| Formula | Space group | System | Method | Formation energy [eV/atom] |
|---|---|---|---|---|
| Zn2SiGeP2Sb2 | P1 | 1 + 1 superlattice | DFT-PBEsol | -0.09 |
| AgCu3Au3In | P3m1, #156 | superlattice, 2/2 stacking | DFT (r2SCAN) | -0.02 |